Calculated properties

Crystal	Case	Method	Remark	WF of the uncoated surface [eV]
clean gold (111) surface	ordered monolayer of the phosphonic acid C11H23O3P (R-PO(OH)2 → RPO3H* + ½ H2, R = undec-10-enyl), 3.92 molecules per nm², 2 per cell	optB88-vdW on rev-vdW-DF2 geometries	not checked against measurements; noisy by about 0.05 eV; without the herringbone reconstruction	5.51
bare Pt(111)	ordered monolayer of the amine C8H19N (R-NH2 → RNH2*, R = octyl), 3.75 molecules per nm², 1 per cell	optB88-vdW on rev-vdW-DF2 geometries	not checked against measurements; noisy by about 0.05 eV	6.00